Simulation summary

[r²SCAN+rVV10] tribarium silicate (Ba3SiO5) (I4/mcm), face: (0 0 1): mean specific surface energy of the Wulff polyhedron = 0.97 J m-2, dominant facet family's share of the equilibrium crystal shape (ECS) area = 53 %, Wulff shape flatness = 1, elongation of the Wulff polyhedron = 1.07, sphericity of the equilibrium crystal shape = 0.93, energy of formation for a particle 5 nanometres in size = -3.101 eV/atom
[r2SCAN] Bi1 C3 Hf4 Zn1 (P21/m): mean specific surface energy of the Wulff polyhedron = 0.93 J m-2, dominant facet family's share of the equilibrium crystal shape (ECS) area = 66 %, Wulff shape flatness = 3.52, elongation of the Wulff polyhedron = 1.21, sphericity of the equilibrium crystal shape = 0.66, energy of formation for a particle 5 nanometres in size = -0.669 eV/atom
[r²SCAN+rVV10] Cl1 La2 O2 Sn1 (P4/nmm): mean specific surface energy of the Wulff polyhedron = 0.64 J m-2, dominant facet family's share of the equilibrium crystal shape (ECS) area = 45 %, Wulff shape flatness = 2.31, elongation of the Wulff polyhedron = 1, sphericity of the equilibrium crystal shape = 0.82, energy of formation for a particle 5 nanometres in size = -2.868 eV/atom
[r2SCAN] Hf6 O14 Te1 (P-1): mean specific surface energy of the Wulff polyhedron = 0.89 J m-2, dominant facet family's share of the equilibrium crystal shape (ECS) area = 50 %, Wulff shape flatness = 2.29, elongation of the Wulff polyhedron = 1.11, sphericity of the equilibrium crystal shape = 0.79, energy of formation for a particle 5 nanometres in size = -3.272 eV/atom